Simulation summary

Calculations on vacancy-assisted rhenium migration in IrSi (iridium monosilicide) [Pnma] (Ir sublattice, paired with V_Ir, lattice parameters b < a < c, rich limits at the elemental references or the onset of spontaneous vacancy formation, other compounds not considered) with r²SCAN (remark: this method missed its lab check; diffusion in real samples may be far faster) yield a Q with thermal equilibrium vacancies (Ir-rich limit) of 4.77 eV and a Q with thermal equilibrium vacancies (Si-rich limit) of 3.31 eV.